compound  symmetry  theory  remark  energy of formation [eV per atom]
InAg7O4  R-3m  r²SCAN  doubtful  -0.2